Simulation summary

With r2SCAN-L, we obtain for Cu3Al (I4/mmm) an atomic volume of 12.2 Å^3/atom.